Simulation summary

| compound | system | theory | lowest Wiberg bond order from Sc to the ligand's phenolic O | highest Wiberg bond order from Sc to the ligand's phenolic O | lowest Wiberg bond order from Sc to water | highest Wiberg bond order from Sc to water |
|---|---|---|---|---|---|---|
| [Sc(C6H4O2)(H2O)4]+ in water | octahedral, singlet, ligand bound by 2 phenolic O; ligand, in any protonation state: catecholate | ωB97M-V/SMD//B3LYP-D4 with no outer waters | 0.61 | 0.64 | 0.31 | 0.34 |